Computed values

ordered W0.25Mo0.75N in #8, tin atom occupying a tungsten lattice site (site 1 of 2), sublattice concentration 1/4 by optB88-vdW → density of states within about 0.4 eV of the Fermi level 0.386 states/eV per atom
WGeSi in #12 by r2SCAN meta-GGA → lattice constant a 8.625 Å, lattice constant b 3.266 Å, lattice constant c 6.550 Å
Pd2Co3 in #12 by MEAM (force field) (remark: without LO-TO splitting) → top optical phonon 309 cm⁻¹
Nb4C3N in #221 by DFT (PBE) → volume 11.2 Å³ per atom
ZrYbSi2(010) in #38, 6.1 Å thick film by DFT (PBE) → mean distance to the nearest neighbour 2.639 Å, distance between the film's outermost nuclei 4.733 Å, shortest distance between two atoms 2.386 Å
AlIn3NSb3 in R3m, Si substituting for N, under +1.2% of biaxial strain in the (0001) plane (on the ordered crystal's own axes), 1 in 4 by MACE-MPA-0 (machine-learned potential) → substitution energy 0.57 eV
NiCs2O2(110) in #139, 12.3 Å thick film by DFT (PBE) → net moment 0.40 μB per atom
Ni2B in #140 by optB86b-vdW → density of states within about 0.4 eV of the Fermi level 0.655 states/eV per atom
ordered Si0.5Ge0.5 in #1 by DFT (PBEsol) → calculated widest gap near the Fermi level 0.374 eV, calculated gap between filled and empty levels 0.374 eV [experiment: Si0.5Ge0.5 (alloy, amorphous): optical gap = 1.43 eV (film, hydrogenated a-Si,Ge:H, about 50 at.% Ge, magnetron sputtered, Tauc plot)]
ordered Sn0.5Ge0.5Te(010) in #8, 12.9 Å thick film by DFT (PBEsol) → ionization potential 4.59 eV
GeSi2O6 in #5 by DFT (PBE) → volume 13.7 Å³ per atom
Y3LaO6(11-20) in #156, 5.6 Å thick film by DFT (PBEsol) → electron affinity 1.37 eV
ordered Sc0.5In0.5N(001) in #141, 9.1 Å thick film by DFT-LDA → calculated smallest direct gap 0.764 eV
AlInSc2N4 in #8 by DFT (PBE) → lattice constant a 10.49 Å, lattice constant b 3.160 Å, lattice constant c 5.454 Å
ordered ZnTe0.75Se0.25 in #215 by DFT-LDA (remark: doubtful: it includes the strain energy of another functional's geometry) → energy of formation -0.44 eV per atom
NiCuFe2(110) in #123, 3.6 Å thick film by DFT (PBE) → net moment 1.66 μB per atom
MgTaNbO6 in P-421m by r2SCAN meta-GGA → volume 11.4 Å³ per atom
BeZnSe2 in P3m1, neutral Be vacancy, 36-atom cell by DFT (PBE) → mean outward shift of the defect site's first shell of neighbours 0.055 Å, largest shift of a host atom 0.241 Å
CsCl-type FeCo(110), 15.8 Å thick film by MACE-MPA-0 (machine-learned potential) → surface energy 2.43 J/m²
AlAgLi2(110) in #216, 8.8 Å thick film by DFT (PBE) (remark: doubtful: it includes the strain energy of another functional's geometry) → surface energy 0.87 J/m²
B19 IrMo(001) in #51, 19.2 Å thick film by DFT (PBEsol) → surface energy 2.79 J/m²
Hf3Zr2S10 in C2/m, sheet, 2 layers by PBE+D3(BJ) → mean distance to the nearest neighbour 2.540 Å, height between the outermost atoms 8.689 Å, mean spacing of the layers 5.770 Å
Ag, barium at a substitutional site, 3.7% Ba doping by r2SCAN meta-GGA (remark: doubtful: the k-mesh, or the interpolation on it, may be too coarse) → density of states within about 0.4 eV of the Fermi level 0.290 states/eV per atom
BiSb3Se2Te4 in #1, neutral bismuth on the antimony site (site 1 of 3), 30-site supercell, all Δμ = 0 relative to the elemental phases by PBE+D3(BJ) → defect formation energy -0.27 eV